interstitial O near the interface of amorphous Al2O3 on monolayer MoS2 (5.5 Å into the amorphous Al2O3 from interface 1, bonded to 2 Al + 1 O at charge +1, bonded to 3 Al at charge -2) was studied in HSE06+D3(BJ) (remark: one site in one model; shallow levels aren't counted; its depth differs with its charge), where its ground-state charge for an electron chemical potential at the VBM of monolayer MoS2 equals 1 e and its stable defect charge at E_C − E_F = 0 in 1L MoS2 equals -2 e.